PBEsol ΔSCF on r2SCAN+rVV10 geometries predicts that a surface Hf atom (bonded to 6 O, and to N of the adsorbate; 1.8 Å below the adsorbate-free surface's top heavy atom; one of 2 alike) beside reacted Hf(NMe2)4 (split into C6H18HfN3 (on Hf and O) and C2H7N (with H from the slab, with no bond to the surface)) on hydroxylated monoclinic HfO2(-111), with 2.3 terminal OH and 2.3 bridging OH per nm² (coverage 0.76 per nm²) (remark: its lab check passed, but had no case like this; its calibration, in a metal, may not carry over; other products may be lower; less sure for a transition metal in a compound) has a Hf 4f7/2 core-level binding energy (CLBE, from the surface's pre-adsorption vacuum level, aligned to one measured peak) of 20.92 eV.